First-principles data

Within r2SCAN, Zn4O(AsO4)2 (space group P21/c) is found to have a high-frequency dielectric constant ε∞ (r2SCAN) of 3.51.
SrZnAs2O7 (space group P21/c) was studied in r2SCAN, where its magnetization M equals 0.00 μB/atom.
chalcopyrite CuGaS2 was studied in r2SCAN, where its EPC constant λ at a p-type doping level of 0.1 holes/atom (r2SCAN) equals 0.20, its ω_log (r2SCAN, 0.1 holes/atom) equals 16.0 meV, its Tc (anisotropic, r2SCAN, 0.1 holes/atom) equals 0.0 K and its SC transition temperature (r2SCAN, hole-doped, 0.1 h⁺/atom) equals 0.0 K.
VMo2O6 (space group P42/mnm) was studied in r²SCAN+U+rVV10, where its volume equals 10.9 Å3/atom.
The (331) face of Heusler Co2NbAl (space group Fm-3m) was studied in r2SCAN, where its work function equals 4.40 eV.
Sr2BeO3 (space group Cmce) was studied in r2SCAN, where its magnetization M equals 0.00 μB/atom.
Within r2SCAN, spinel ZnCo2O4 is found to have an E_form of -1.50 eV atom⁻¹.
monoclinic InNbO4 was studied in r2SCAN, where its κ_lat along the a axis at 300 K from the phonon Boltzmann equation in r2SCAN equals 10.19 W/(m·K), its lattice thermal conductivity along the b axis at 300 K (BTE, r2SCAN) equals 6.84 W/(m·K), its c-axis κ_lat at 300 K from first-principles Boltzmann transport (r²SCAN) equals 12.29 W/(m·K), its mean free path above which phonons carry half of the heat at 300 K (Boltzmann transport, r²SCAN) equals 37.6 nm, its isotopically pure average lattice thermal conductivity at 300 K (r2SCAN, BTE) equals 9.78 W/(m·K) and its τ_4ph⁻¹/τ_tot⁻¹ for heat-carrying modes (r2SCAN-BTE, T = 300 K) equals 4.1 %.
LiSc3O4 (space group I4/mmm) was studied in r²SCAN, for the best-conducting or the mean polarisation, where its ħω_p of the lowest plasmon (most conductive polarisation or polarisation average) equals 3.00 eV.
Zn2SnGeP4 (space group I-4) was studied in r²SCANh, where its εs equals 11.7.
Within r2SCAN, MgSiSbP (space group I212121) is found to have an E_form of -0.27 eV atom⁻¹.
Within HSE06, tetragonal CaTiO3 (space group I4/mcm) (remark: without LO-TO splitting) is found to have a highest phonon wavenumber at q = 0 (without LO–TO splitting) of 862 cm^-1.
Within r2SCAN, HoFeRu (space group Imma) is found to have a shear modulus μ of 44 GPa and an E-modulus of 119 GPa.
Within r²SCAN+U, NaLaTiO4 (space group P4/nmm) is found to have a magnetization M of 0.00 μB/atom.
MgAl2O4 spinel (gap: HSE06) was studied in the Bethe-Salpeter equation (on r²SCAN's bands, from HSE06's gap), where its E_opt (lowest bright exciton, band gap from HSE06) equals 6.59 eV.
YVO2(SeO3)2 (space group Aem2) was studied in r²SCAN+rVV10, where its crystal density equals 4.70 g/cm^3, its decomposition energy (negative if stable) equals 1 meV atom⁻¹ and its atomisation energy per atom equals 5.17 eV atom⁻¹. As measured, YVO2(SeO3)2 (phase not stated) has a density of 4.571 g/cm³ (orthorhombic, space group Amb2 setting, X-ray diffraction).
The (110) face of AgCuIn10S16 (space group P-4m2) was studied in r2SCAN, where its surface energy γ equals 0.34 J/m².
Within r2SCAN, In2SbSe (space group P4/mmm) is found to have an E_form of -0.36 eV atom⁻¹.
Within HSE06, NaSrAs (space group P-62m) is found to have a calculated electronic band gap of 1.54 eV.
Sc5SbSe4 (space group Immm) was studied in r²SCAN, from the Fermi surface, where its direction-averaged plasma frequency equals 4.59 eV.
Sc2BiTe (space group Pbcm) was studied in r²SCAN, from the Fermi surface, where its direction-averaged plasma frequency equals 2.91 eV.
Within r2SCAN, the (100) face of Sc4Pt2In5 (space group P2/m) is found to have a surface energy γ of 1.05 J/m².
Within r2SCAN, the (001) face of Ho5BeS4 (space group I4/m) is found to have a surface energy γ of 0.85 J/m².
Within DD-RSH-CAM, Ba2NdAlO5 (space group P21) (remark: 4f levels left out) is found to have an offset of the lowest direct gap above the band gap calculated with DD-RSH-CAM of 0.03 eV.
Within r2SCAN, Sr3Ir(CN)3 (space group P63/m) is found to have a magnetization M of 0.00 μB/atom.
spinel CdAl2O4 (space group Fd-3m) was studied in HSE06, where its calculated electronic band gap equals 4.49 eV.
The (211) face of Li3Au13 (space group Amm2) was studied in r2SCAN, where its surface energy γ equals 0.89 J/m².
TiW2Re (space group Immm) was studied in r2SCAN, where its crystal density equals 16.12 g/cm^3, its decomposition energy (negative if stable) equals 28 meV atom⁻¹, its atomisation energy per atom equals 7.28 eV atom⁻¹ and its D(EF) equals 0.45 per eV per atom.
Ra3Ga3N5 (space group C2/c) was studied in r2SCAN, where its shear modulus μ equals 28 GPa and its E-modulus equals 76 GPa.
Within strained cells' levels (r²SCAN, without spin-orbit coupling), NaSb3O4Cl2 (space group Amm2) is found to have an electron deformation potential of 5.1 eV.
Within G0W0 with the Bethe-Salpeter equation (from r²SCAN), SrTeO4 (space group P21/c) is found to have a calculated optical band gap (G0W0-BSE) of 4.53 eV, a lowest direct excitonic transition energy from G₀W₀ and the Bethe–Salpeter equation of 4.54 eV and a calculated Eb of the optical-gap exciton of 0.92 eV.
Within r²SCAN+rVV10, the (13-3) surface of Mg2HgTe3 (space group Cc) is found to have a surface energy γ of 0.40 J/m².